PBEsol ΔSCF on r2SCAN+rVV10 geometries predicts that an S atom (in F3S, which has no bond to the surface; bonded to 3 F) of reacted SF6 (split into F3S (with no bond to the surface) and 3 × F (on Ru)) on Ru(0001)-p(2×2)-O (θ = 1/4, hcp sites) (0.99 nm⁻² coverage) (remark: not checked against measurements; other products may be lower; a charge-transfer final state, so the main line may lie higher) has a S 2p3/2 binding energy shift relative to S bonded to 6 F in gas-phase SF6, with the work function of the adsorbate-free surface added of -6.12 eV.
PBEsol ΔSCF on r2SCAN+rVV10 geometries gives an S atom (in a molecule with no bond to the surface; bonded to 3 O and C) of intact adsorbed MeSO3H on amorphous SiO2 with 4.1 Si-CH3 per nm² (coverage 0.69 per nm²) (remark: not checked against measurements; one small patch, and a learned potential made the glass) a S 2p3/2 core-level shift (CLS) referenced to S with 3 O and one C as bonded neighbors in the free methanesulfonic acid molecule of -1.67 eV.
PBEsol ΔSCF on r2SCAN+rVV10 geometries predicts that an S atom (bonded to O and Al of the surface; accepting an H bond from O) of reacted atomic S (turned into HOS (with OH from the slab, on Al)) on OH-terminated amorphous Al2O3 (7.2 OH nm⁻²) (0.90 nm⁻² coverage) (remark: not checked against measurements; one small patch, and a learned potential made the glass; the surface is metastable, as it has a lower form; other products may be lower; less sure, as electrons probably drifted into a level that the hole pulls down) has a S 2p3/2 core-level shift with respect to S bound to 2 H atoms in gaseous H2S of -1.80 eV.
RPBE ΔSCF on r2SCAN+rVV10 geometries gives an S atom (in C2H5S; bonded to C, and to 2 Cu of the surface) of the adsorbed product of the step EtSH → SEt* + H* (EtSH dissociates at a bond to H) on clean Cu(111) (1.14 nm⁻² coverage) (remark: not checked against measurements; the product may have lower forms) a core-level S 2p3/2 binding-energy shift (relative to S bonded to H and C in gaseous EtSH, after adding the adsorbate-free surface's work function) of -2.82 eV.